DFT results

Compound & System & Functional & Remark & log_10 k(800 °C) for barrier crossing by the adsorbed reactant (k in s⁻¹) & log_10 k(1000 °C) for barrier crossing by the adsorbed reactant (k in s⁻¹) \\
\hline
hydrogen-terminated Si(001)-2×1 surface & reaction Ga(CH3)3(g) + H* → Ga(CH3)2* + CH4(g) (exchange with a surface group; the two bonds swap partners) at a surface Si atom, in-plane supercell area of 2.36 nm² & transition-state theory on HSE06-D3(BJ)//r2SCAN+rVV10 & not checked against measurements & 6.9 & 7.7 \\